* Y4PdZn2Al [R-3m]: r2SCAN ε2^inter(3 eV) 13, ε2^inter(5 eV) 6.3
* Nb6RuAl [Pm-3]: r2SCAN ε2^inter(0.5 eV) 111, ε2^inter(0.75 eV) 83, ε2^inter(1 eV) 63, ε2^inter(1.25 eV) 61, ε2^inter(1.5 eV) 57, ε2^inter(2 eV) 33
* La4AsSeS2 [P2/m]: r²SCAN+rVV10 ε2^inter(0.5 eV) 40, ε2^inter(0.75 eV) 8.9, ε2^inter(1 eV) 3.6, ε2^inter(1.25 eV) 2.1, ε2^inter(1.5 eV) 1.4, ε2^inter(2 eV) 1.4
* Nb4AuC2 [Cmcm]: r2SCAN ε2^inter(3 eV) 16, ε2^inter(5 eV) 12
* Ba2PtAu6Bi [C2/m]: r2SCAN ε2^inter(0.5 eV) 56, ε2^inter(0.75 eV) 46, ε2^inter(1 eV) 31, ε2^inter(1.25 eV) 29, ε2^inter(1.5 eV) 25, ε2^inter(2 eV) 16
* Sc2IrPd3Ge4 [P-4m2]: r2SCAN ε2^inter(3 eV) 12, ε2^inter(5 eV) 7.6
* Ag2AuZn7 [Cm]: r2SCAN ε2^inter(0.5 eV) 93, ε2^inter(0.75 eV) 59, ε2^inter(1 eV) 39, ε2^inter(1.25 eV) 25, ε2^inter(1.5 eV) 28, ε2^inter(2 eV) 20
* ScZn2In [Ama2]: r2SCAN ε2^inter(3 eV) 15, ε2^inter(5 eV) 9.3
* Mg2Zn3Al2 [C2/m]: r2SCAN ε2^inter(3 eV) 6.8, ε2^inter(5 eV) 1.3
* BaAg6Zn6 [Immm]: r2SCAN ε2^inter(3 eV) 6.9, ε2^inter(5 eV) 4.5
* Y8AgGe3Te4 [R-3m]: r²SCAN+rVV10 ε2^inter(0.5 eV) 31, ε2^inter(0.75 eV) 12, ε2^inter(1 eV) 14, ε2^inter(1.25 eV) 11, ε2^inter(1.5 eV) 10, ε2^inter(2 eV) 11
* MgCuSn2As4 [I-4]: r²SCAN+rVV10 ε2^inter(3 eV) 8.3, ε2^inter(5 eV) 11
* MoMnGe [I4/mmm]: r2SCAN ε2^inter(0.5 eV) 84, ε2^inter(0.75 eV) 49, ε2^inter(1 eV) 39, ε2^inter(1.25 eV) 30, ε2^inter(1.5 eV) 22, ε2^inter(2 eV) 17
* NbVMn2 [Pmma]: r2SCAN ε2^inter(0.5 eV) 57, ε2^inter(0.75 eV) 38, ε2^inter(1 eV) 29, ε2^inter(1.25 eV) 22, ε2^inter(1.5 eV) 19, ε2^inter(2 eV) 19
* Sc4Ga2Al5 [P2/m]: r2SCAN ε2^inter(0.5 eV) 77, ε2^inter(0.75 eV) 37, ε2^inter(1 eV) 28, ε2^inter(1.25 eV) 22, ε2^inter(1.5 eV) 19, ε2^inter(2 eV) 20
* cubic Laves phase YbFe2 [Fd-3m]: r2SCAN ε2^inter(3 eV) 12, ε2^inter(5 eV) 5.5
* ScCuAuGa [F-43m]: r2SCAN ε2^inter(3 eV) 9.2, ε2^inter(5 eV) 9.4
* Ca3Au3Ga8 [C2/m]: r2SCAN ε2^inter(0.5 eV) 71, ε2^inter(0.75 eV) 62, ε2^inter(1 eV) 52, ε2^inter(1.25 eV) 44, ε2^inter(1.5 eV) 38, ε2^inter(2 eV) 23
* Ca5YbO6 [C2/m]: r2SCAN ε2^inter(0.5 eV) 4.8, ε2^inter(0.75 eV) 3.0, ε2^inter(1 eV) 2.1, ε2^inter(1.25 eV) 1.6, ε2^inter(1.5 eV) 1.3, ε2^inter(2 eV) 0.93
* ordered Ba0.5Sr0.5RhGe [P4mm]: r²SCAN+rVV10 ε2^inter(3 eV) 9.4, ε2^inter(5 eV) 4.1
* LaFeNi2 [R-3m]: r2SCAN ε2^inter(0.5 eV) 62, ε2^inter(0.75 eV) 60, ε2^inter(1 eV) 45, ε2^inter(1.25 eV) 25, ε2^inter(1.5 eV) 22, ε2^inter(2 eV) 22
* Sc2Ni2Ag [P4/mbm]: r2SCAN ε2^inter(3 eV) 13, ε2^inter(5 eV) 7.2
* Sr3Pd2Sn3 [C2/m]: r2SCAN ε2^inter(3 eV) 6.1, ε2^inter(5 eV) 5.9
* La4AsSe3 [I4/mmm]: r²SCAN+rVV10 ε2^inter(3 eV) 3.3, ε2^inter(5 eV) 6.9
* Sc3Ir4Al8 [Fm-3m]: r2SCAN ε2^inter(0.5 eV) 106, ε2^inter(0.75 eV) 44, ε2^inter(1 eV) 23, ε2^inter(1.25 eV) 18, ε2^inter(1.5 eV) 16, ε2^inter(2 eV) 13
* La3Pt2Sn3 [Cmcm]: r2SCAN ε2^inter(3 eV) 13, ε2^inter(5 eV) 9.4
* Mg4AgAu2 [R-3m]: r2SCAN ε2^inter(3 eV) 8.0, ε2^inter(5 eV) 3.4
* La2RhPt [Amm2]: r2SCAN ε2^inter(3 eV) 14, ε2^inter(5 eV) 9.0
* Tl4Sn5Sb8Se24 [C2/m]: r²SCAN+rVV10 ε2^inter(0.5 eV) 4.0, ε2^inter(0.75 eV) 4.6, ε2^inter(1 eV) 4.9, ε2^inter(1.25 eV) 3.6, ε2^inter(1.5 eV) 3.6, ε2^inter(2 eV) 8.4
* RuRh2Pd [R-3m]: r2SCAN ε2^inter(0.5 eV) 174, ε2^inter(0.75 eV) 134, ε2^inter(1 eV) 112, ε2^inter(1.25 eV) 70, ε2^inter(1.5 eV) 48, ε2^inter(2 eV) 29
* EuRuB [P4/nmm]: r²SCAN+rVV10 ε2^inter(0.5 eV) 40, ε2^inter(0.75 eV) 23, ε2^inter(1 eV) 11, ε2^inter(1.25 eV) 8.6, ε2^inter(1.5 eV) 7.2, ε2^inter(2 eV) 6.4
* Ca2Cu4Ga3Ge [P-4m2]: r2SCAN ε2^inter(0.5 eV) 83, ε2^inter(0.75 eV) 69, ε2^inter(1 eV) 33, ε2^inter(1.25 eV) 27, ε2^inter(1.5 eV) 26, ε2^inter(2 eV) 13